Computed values

## decomposition of chemisorbed or physisorbed Ti(NH)Cl3 to surface-bound TiNCl3 and H on N/Ti-terminated TiN(100)
harmonic transition-state theory on optB88-vdW//rev-vdW-DF2 results
remark: the same calculation in rev-vdW-DF2 missed its lab check on barriers
log10 of the forward rate constant in s⁻¹ (200 °C): -3.5
log10 of the forward rate constant in s⁻¹ (300 °C): -0.7
log10 of the forward rate constant in s⁻¹ (400 °C): 1.3
log10 of the backward rate constant in s⁻¹ (300 °C, per site at unit coverages): 6.7

## CH$_3$C(CH)CH$_2$* dissociation to CH$_3$C(CH)CH* + H* on the IrAl(110) surface exposing both Al and Ir
harmonic transition-state theory on rev-vdW-DF2 results
remark: this method missed its lab check on barriers
log10 of the forward rate constant in s⁻¹ (200 °C): 10.3
log10 of the forward rate constant in s⁻¹ (300 °C): 10.9
log10 of the forward rate constant in s⁻¹ (400 °C): 11.4
log10 of the backward rate constant in s⁻¹ (300 °C, per site at unit coverages): 6.4

## reaction between adsorbed NH$_3$ and adsorbed Cl giving adsorbed NH$_2$ and adsorbed HCl on Si-terminated C49-TiSi$_2$(021) (indexed with a < c < b)
harmonic transition-state theory on optB88-vdW//rev-vdW-DF2 results
remark: the same calculation in rev-vdW-DF2 missed its lab check on barriers
log10 of the forward rate constant in s⁻¹ (200 °C, per site at unit coverages): 3.4
log10 of the forward rate constant in s⁻¹ (300 °C, per site at unit coverages): 5.2
log10 of the forward rate constant in s⁻¹ (400 °C, per site at unit coverages): 6.4
log10 of the backward rate constant in s⁻¹ (300 °C, per site at unit coverages): 8.2

## reaction Ru(acac)* → Ru(CH3C(O)CHC(CH2)O)* + H* on Ru(0001), acac: acetylacetonate
harmonic transition-state theory on rev-vdW-DF2 results
remark: this method missed its lab check on barriers
log10 of the forward rate constant in s⁻¹ (200 °C): 10.7
log10 of the forward rate constant in s⁻¹ (300 °C): 10.9
log10 of the forward rate constant in s⁻¹ (400 °C): 11.0
log10 of the backward rate constant in s⁻¹ (300 °C, per site at unit coverages): 4.6

## reaction Rh(MeCp)* → Rh(cyclo[C(CH2)CHCHCHCH])* + H* on Rh(211)
harmonic transition-state theory on optB88-vdW//rev-vdW-DF2 results
remark: the same calculation in rev-vdW-DF2 missed its lab check on barriers
log10 of the forward rate constant in s⁻¹ (200 °C): 7.7
log10 of the forward rate constant in s⁻¹ (300 °C): 8.6
log10 of the forward rate constant in s⁻¹ (400 °C): 9.3
log10 of the backward rate constant in s⁻¹ (300 °C, per site at unit coverages): 5.5

## the reaction Si(CH3)(OC(CH3)(CHC(CH3)(O)))* → acac* + SiCH3* on Ir(111), acac: acetylacetonate
harmonic transition-state theory on r2SCAN+rVV10//rev-vdW-DF2 results
remark: the same calculation in rev-vdW-DF2 missed its lab check on barriers
log10 of the forward rate constant in s⁻¹ (200 °C): 6.2
log10 of the forward rate constant in s⁻¹ (300 °C): 7.4
log10 of the forward rate constant in s⁻¹ (400 °C): 8.2
log10 of the backward rate constant in s⁻¹ (300 °C, per site at unit coverages): 8.5

## dissociation of Cu(acac)2* into Cu(acac)* and acac* on the Cu(111) surface, acac: acetylacetonate
harmonic transition-state theory on optB88-vdW//rev-vdW-DF2 results
remark: the same calculation in rev-vdW-DF2 missed its lab check on barriers
log10 of the forward rate constant in s⁻¹ (200 °C): 11.3
log10 of the forward rate constant in s⁻¹ (300 °C): 11.5
log10 of the forward rate constant in s⁻¹ (400 °C): 11.7
log10 of the backward rate constant in s⁻¹ (300 °C, per site at unit coverages): 11.5
log10 of the reaction probability per collision from the gas (300 °C): 0.0

## the reaction Al(CH3CH(CH2)CH3)3* → Al(CH3CH(CH2)CH3)2* + CH3CH(CH2)CH3* on Al-terminated θ-CuAl2(001) precovered with 1.1 acac per nm², 1.83 nm² cell, acac: acetylacetonate
harmonic transition-state theory on optB88-vdW//rev-vdW-DF2 results
remark: the same calculation in rev-vdW-DF2 missed its lab check on clean surfaces' barriers; the surface itself rearranges; the barrier may be too high, as the path starts above the reactants' lowest state; the layer rearranges into a higher form than its reference, and a lower one may exist; may be too fast, as any rise to the separated fragments isn't counted
log10 of the forward rate constant in s⁻¹ (200 °C): 5.6
log10 of the forward rate constant in s⁻¹ (300 °C): 6.7
log10 of the forward rate constant in s⁻¹ (400 °C): 7.6

## decomposition of adsorbed cyclo[CH(SiH$_2$)CHCHCHCH] into the adsorbates cyclo[CH(SiH)CHCHCHCH] and H on ScSi(010) terminated by Sc and Si (unit cell with c < a < b)
harmonic transition-state theory on rev-vdW-DF2 results
remark: this method missed its lab check on barriers; the program warned about an electronic state
log10 of the forward rate constant in s⁻¹ (200 °C): 6.9
log10 of the forward rate constant in s⁻¹ (300 °C): 8.0
log10 of the forward rate constant in s⁻¹ (400 °C): 8.8
log10 of the backward rate constant in s⁻¹ (300 °C, per site at unit coverages): 7.8

## the reaction cyclo[C(CH2CH3)(Si)CHCHCHCH]* → (EtCp)* + Si* on Ni/Si-terminated NiSi(111)
harmonic transition-state theory on optB88-vdW//rev-vdW-DF2 results
remark: the same calculation in rev-vdW-DF2 missed its lab check on barriers
log10 of the forward rate constant in s⁻¹ (200 °C): 10.2
log10 of the forward rate constant in s⁻¹ (300 °C): 10.8
log10 of the forward rate constant in s⁻¹ (400 °C): 11.3
log10 of the backward rate constant in s⁻¹ (300 °C, per site at unit coverages): 4.3

## elementary step WO$_2$Cl* + * → WOCl* + O* on W(110)
harmonic transition-state theory on RPBE//rev-vdW-DF2 results
log10 of the forward rate constant in s⁻¹ (200 °C): 11.9
log10 of the forward rate constant in s⁻¹ (300 °C): 12.1
log10 of the forward rate constant in s⁻¹ (400 °C): 12.2
log10 of the backward rate constant in s⁻¹ (300 °C, per site at unit coverages): 5.7

## elementary step CH$_3$CH(CH$_3$)OH* + * → CH$_3$CH(CH$_3$)O* + H* on Ni(111)
harmonic transition-state theory on r2SCAN+rVV10//rev-vdW-DF2 results
remark: the same calculation in rev-vdW-DF2 missed its lab check on barriers
log10 of the forward rate constant in s⁻¹ (200 °C): 6.9
log10 of the forward rate constant in s⁻¹ (300 °C): 8.0
log10 of the forward rate constant in s⁻¹ (400 °C): 8.8
log10 of the backward rate constant in s⁻¹ (300 °C, per site at unit coverages): -0.2
log10 of the reaction probability per collision from the gas (300 °C): -1.1